First-principles data

crystal, space group, system, method, remark, result
gaseous InOCl, -, name: chlorooxoindium, ωB97M-V without VV10//ωB97X-D3(BJ), -, dipole moment 3.40 D
the reaction RuH2(PF3)2* → RuH(PF3)2* + H* on Ru/Si-terminated CsCl-type RuSi(110), -, -, harmonic transition-state theory on r2SCAN+rVV10//rev-vdW-DF2, the same calculation in rev-vdW-DF2 missed its lab check on barriers, "log10 of the forward rate constant in s⁻¹ (200 °C) 8.3; log10 of the forward rate constant in s⁻¹ (300 °C) 9.1; log10 of the forward rate constant in s⁻¹ (400 °C) 9.7; log10 of the backward rate constant in s⁻¹ (300 °C, per site at unit coverages) 10.2"
"HfO2 (amorphous, 6.7 surface OH per nm²)", -, "O atom (in ClMoO2; bonded to Mo) of the adsorbed product of the step O-H* + MoO2Cl2 → O-MoO2Cl* + HCl, adsorption density 0.84 nm⁻²", HSE06 ΔSCF on r2SCAN+rVV10 geometries, "its lab check passed, but had no case like this; one small patch, and a learned potential made the glass; the product may have lower forms", "core-level O 1s binding energy (from the vacuum level of the adsorbate-free surface, calibrated to one measured line) 535.44 eV; core-level O 1s binding-energy shift (relative to the substrate's own line) 1.09 eV"
H-terminated Si0.5Ge0.5(100)-(2×1) with one H per dimer atom, -, "etch step (*GeH)(*Si)2SiH + HF(g) → (*GeH)(*Si)SiHF + *SiH (HF breaking the Si-Si back bond), 1.22 nm² surface cell, reaction at Si breaking its 2.36 Å bond, initial-state bond distances 1.49 Å (H), 2.35 Å (Si), 2.36 Å (Si) and 2.46 Å (Ge)", transition-state theory on r2SCAN+rVV10, this method missed its lab check on barriers; one random arrangement of the alloy, "log10 of the rate of crossing the barrier in s⁻¹ (from the gas at 1 Torr, per free site, 25 °C) -18.0; log10 of the rate of crossing the barrier in s⁻¹ (from the gas at 1 Torr, per free site, 250 °C) -8.8; log10 of the rate of crossing the barrier in s⁻¹ (from the gas at 1 Torr, per free site, 600 °C) -3.8; log10 of the rate constant of crossing the barrier in s⁻¹ (from the adsorbed state, 25 °C) -12.7; log10 of the rate constant of crossing the barrier in s⁻¹ (from the adsorbed state, 250 °C) -2.1"
gas-phase reaction ReCp(C2H4)(CO)2 → ReCp(CO)2 + C2H4, -, -, PBE0-D3(BJ), not checked against measurements, bond dissociation enthalpy at 298 K 226.4 kJ/mol; reaction entropy at 298 K and 1 bar 169 J/(mol K)
a-SiO2 with an OH site density of 4.1 sites/nm², -, "MoCl5 adsorbed on a full inhibitor layer of butyl(dimethylamino)dimethylsilane (bound by SiMe2(nBu)(NMe2) + H* → SiC6H15* + C2H7N; 2.1 per nm²), surface cell area 1.45 nm², p = 10 Pa", transition-state theory on r2SCAN+rVV10, not checked against measurements; one patch of a glass that a learned potential made; the slab has a lower form; with estimated vibrations, "log10 of the equilibrium fractional coverage by the intact molecule, ignoring reactions (400 °C) -8.5"
amorphous InGaZnO4 (cooled at 3 K/ps), -, "O atom (bonded to 1 In and 2 Ga; 3.08 Å from the defect) at an O vacancy (charge 0; the missing O was bonded to 1 In, 1 Ga and 1 Zn; nearest metals In at 1.7 Å, Zn at 2.0 Å, Ga at 2.1 Å, Zn at 2.8 Å and Ga at 3.1 Å)", LAK on r2SCAN geometries, such values missed their lab check; a learned potential made the glass; it may ionize in a larger cell, quadrupole coupling C_Q of ¹⁷O 4.27 MHz
a-InZnO (In:Zn = 1:3), -, "O atom (bonded to 2 In and 2 Zn at 1.92 to 2.18 Å) (the lower in coupling of 2 such), quenched, defect-free, sample ID 1", LAK on r2SCAN geometries, "such values missed their lab check; a learned potential made the glass; the sign means little, as η is near 1", quadrupole coupling C_Q of ¹⁷O 0.88 MHz
Al-Lu compound Al2Lu, No. 227, "lutetium atoms randomly occupying aluminum lattice sites, 5.9 defects per 100 lattice sites, i.e. 9% of the Al sublattice", DFT-PBEsol, -, shortest distance from Lu to the nearest Lu 2.78 Å; shortest distance from Lu to the nearest Al 2.79 Å; shortest distance from Al to the nearest Al 2.60 Å
bare TiN(100) surface, -, "reaction Ru(tmm)(CO)3 → Ru(tmm)(CO)2* + CO* (Ru(tmm)(CO)3 = tricarbonyl(trimethylenemethane)ruthenium) at a full inhibitor layer of methanethiol (bound by MeSH → CH3S* + ½ H2; 6.2 per nm²), less one molecule per cell,, 1.78 nm² supercell", r2SCAN+rVV10, an unconfirmed saddle; other bonds change too, Bader charge of the reacting Ti atom at the transition state 1.90 e; Bader charge of the reacting Ru atom at the transition state 0.85 e; Bader charge of the reacting C atom at the transition state 0.69 e
a-SiCN:H with 39 at.% H (modeled as Si36N22C28H54), -, "reaction Si-CH3 + CH3OH → Si-OCH3 + CH4 of one molecule with one Si-CH3 bond, product configuration for scission of one 1.87 Å bond selected as typical, originally with 1 N and 3 C on the attacked Si and 3 H and 1 Si on the outgoing C, whose other bonds lay at 111°, 111° and 112° to it", r2SCAN+rVV10, the glass is a bond-switching model, Bader charge of the attacked Si 2.98 e; Bader charge of the molecule's O -1.39 e
extra Na in BPSG doped at 3 B and 2 P per 14 Si, -, EF = (E_VBM + E_CBM)/2, DFT-r2SCAN, not checked against measurements; the glass is a bond-switching model, most stable charge state 1 e